DFT results

HISS gives near-interfacial O_i defect in an a-Hf₀.₅Zr₀.₅O₂/a-SiO₂ stack (1.2 Å into the amorphous Hf0.5Zr0.5O2 from interface 1, bonded to 3 Zr at charge +1, bonded to 3 Zr at charge -2) (remark: one site in one model; shallow levels aren't counted; includes a wider rearrangement of the stack; the defect moves or rebonds away from this site) a lowest-formation-energy charge state with the Fermi level at the valence band edge of amorphous Hf₀.₅Zr₀.₅O₂ of 1 e and a defect charge state with the Fermi level at the conduction band edge of amorphous Hf₀.₅Zr₀.₅O₂ of -2 e.